(111)-oriented polar orthorhombic Hf0.5Zr0.5O2 (space group Pca2_1) between short-circuited (0001)-oriented ruthenium electrodes (6 cation planes thick, ordered alloy, hcp Ru strained to fit the film, abrupt single-domain model, polarization counted from cubic fluorite, with La in place of all the outermost cations and 1/2 O removed for each outermost cation at its top interface, polarized toward the top interface, planes counted from the interface that the polarization points away from) was studied in r2SCAN+rVV10 (remark: not checked against measurements), where its PDOS of cation plane 1 at the Fermi level equals 0.088 per eV per cation, its PDOS of cation plane 2 at the Fermi level equals 0.0052 per eV per cation, its PDOS of cation plane 3 at the Fermi level equals 0.00025 per eV per cation, its PDOS of cation plane 4 at the Fermi level equals 0.00018 per eV per cation, its PDOS of cation plane 5 at the Fermi level equals 0.0023 per eV per cation and its PDOS of cation plane 6 at the Fermi level equals 0.092 per eV per cation.
Within r2SCAN on HSE06 geometries, B on Ga's site next to interstitial N in wurtzite GaN (space group P63mc) (charge +2, spin 1/2, about Cs symmetry, nucleus: Ga with 4 N at 1.91 to 1.94 Å, 4.05 Å from the atom with the most spin) (remark: the isotropic part lacks core polarization; in a test radical the isotropic part was over 25% off the all-electron value) is found to have an A_iso(⁶⁹Ga) of 20.2 MHz and an anisotropic part (A∥ − a_iso)/2 of the ⁶⁹Ga hyperfine interaction of 2.26 MHz.